DFT results

When Ta₂RhAu (I4/mmm) is calculated with r2SCAN meta-GGA, the mean atomic volume is 16.3 Å3/atom. We ran r2SCAN meta-GGA on Ti₃Cu₂Al (P4/mmm) and found that its mean atomic volume is 14.9 Å3/atom. We ran r²SCAN+rVV10 on C10H10Cl3MnN2O (P-1) and found that its mean atomic volume is 11.1 Å3/atom. When Ag₂Sc₂USe₆ (C2/m) is calculated with r²SCAN+rVV10, the mean atomic volume is 24.4 Å3/atom.